Simulation summary

Formula; Theory; Result
2D heterostructure SnS/GeS; r²SCAN+rVV10 with HSE06 band edges; electron barrier from the lower sheet into the upper 0.092 eV
LuTaO4(11-1)/Ag2SiS3(001) junction; r²SCAN+rVV10; "work of separation 0.37 J/m²; shortest distance across 2.34 Å; interface dipole -0.06 eV"